Q: What does DFT-PBE give for HfTaO4 in I41/a?
A: The ΔE relative to R-3m is -20.38 meV atom⁻¹.

Q: What does DFT-PBE give for Cu3Au-type Ag3Au (remark: doubtful: it includes the strain energy of another functional's geometry)?
A: The ΔE relative to R-3m is -19.66 meV atom⁻¹.

Q: What does DFT (LDA) give for CdCl2 in P-4m2 (remark: doubtful: it includes the strain energy of another functional's geometry)?
A: The ΔE relative to R-3m is 107.0 meV atom⁻¹.

Q: What does SevenNet-0 (machine-learned potential) give for EuGe2-type CaSi2 in P-3m1?
A: The ΔE relative to R-3m is 4.47 meV atom⁻¹.

Q: What does PET-MAD-S 1.6 (machine-learned potential) give for GaP in P-6m2?
A: The ΔE relative to R-3m is 529.4 meV atom⁻¹.

Task: estimate the DFT-PBE result for Ni3Fe in Pmmn (remark: doubtful: it includes the strain energy of another functional's geometry).
Answer: ΔE relative to R-3m -60.90 meV atom⁻¹

Task: estimate the DFT-PBE result for ordered Mg0.75Zn0.25O in P4/mmm (remark: doubtful: it includes the strain energy of another functional's geometry).
Answer: ΔE relative to R-3m -2.27 meV atom⁻¹

Q: What does AM05+SOC give for ordered Sn0.5Ge0.5 in P6_3/mmc (remark: doubtful: it includes the strain energy of another functional's geometry)?
A: The ΔE relative to R-3m is 58.59 meV atom⁻¹.